Compound & Space group & Functional & Electronic density of states near the Fermi level (within about 0.2 eV) [states/eV per atom] & Spin polarization near the Fermi level [%] & Largest single-site spin moment (m_max) [μB] \\
\hline
MnWSn & P63/mmc & GGA-PBEsol & 0.805 & -9.30 & 2.492 \\